DFT results

DSH run on ScIn3AlN5 [Imm2], +2% biaxial strain in the (001) plane finished: calculated lowest direct band-gap energy E_dir = 1.827 eV